First-principles data

ZrNbW4 (space group F-43m) was studied in OFR2, where its density of states within about 0.2 eV of the Fermi energy equals 0.482 states/eV per atom. Within PBEsol, AlIn$_{2}$Ca$_{3}$ (space group P4/mmm) is found to have a density of states within about 0.2 eV of the Fermi energy of 0.480 states/eV per atom, a G$_{H}$ of 22.58 GPa, a Young's modulus (Voigt–Reuss–Hill average) of 56.87 GPa, a C11 of 49.37 GPa, a C12 of 33.05 GPa and a C13 of 34.80 GPa. Within TPSS, GaAl$_{2}$Zr (space group P4/mmm) is found to have a density of states within about 0.2 eV of the Fermi energy of 0.452 states/eV per atom and a Fermi-surface average of v$_{F}$ of 7.228 10⁵ m/s. Ti4InO2S (space group P-6m2) (on the lattice of Ti4InN2S) was studied in PBEsol, where its density of states within about 0.2 eV of the Fermi energy equals 0.665 states/eV per atom.